Calculated properties

Q: What does LDA (VWN) give for orthorhombic B₆P₄SbAs (C222, no. 21) (remark: doubtful: it includes the strain energy of another functional's geometry)?
A: The mixing enthalpy with respect to I4̄m2 B₃P₂As and I4̄m2 B₃P₂Sb is 7.623 meV atom⁻¹.